Simulation summary

According to transition-state theory on r2SCAN+rVV10, (cyclopentadienyl)tris(dimethylamido)hafnium adsorbed on a full inhibitor layer of 2,2,6,6-tetramethyl-3,5-heptanedione (enol) (bound by Hthd + OH* → C11H19O2* + H2O; 1.4 per nm²), less one molecule per cell, on OH-terminated amorphous SiO2 (4.1 OH nm⁻²) (supercell area 1.45 nm², p_gas = 10 Pa) (remark: not checked against measurements; one patch of a glass that a learned potential made; the slab has a lower form; with estimated vibrations) has a log10 of the equilibrium fractional coverage by the intact molecule, ignoring reactions (250 °C) of -6.0. At the transition-state theory on r2SCAN+rVV10 level, bis(ethylcyclopentadienyl)ruthenium adsorbed on a full inhibitor layer of dichlorodimethylsilane (bound by SiMe2Cl2 + H* → SiC2H6Cl* + HCl; 2.6 per nm²) on amorphous Si3N4 surface with 4.3 NH2 nm⁻² and 4.3 NH nm⁻² (supercell area 1.16 nm², p_gas = 10 Pa) (remark: not checked against measurements; one patch of a glass that a learned potential made; the slab has a lower form; with estimated vibrations) shows a log10 of the equilibrium fractional coverage by the intact molecule, ignoring reactions (250 °C) of -7.3.